Computed values

We ran HSE06 on an O vacancy with added Cl near the interface of amorphous SiO2 on β-Ga2O3(-201) (1.0 Å into the β-Ga2O3 from interface 1) (remark: one site in one model; one charge is only metastable; this method missed its lab check) and found that its transition level above valence band of β-Ga2O3 (0/-1) is 4.49 eV.
When W on Ga's site with added H near the interface of amorphous Al2O3 on β-Ga2O3(-201) (at a depth of 0.3 Å inside the β-Ga2O3, measured from interface 1) is calculated with HSE06 (remark: one site in one model; a metastable level; includes a wider rearrangement of the stack; its depth differs with its charge; not checked against measurements), the transition level above valence band of β-Ga2O3 (-1/-2) is 3.80 eV.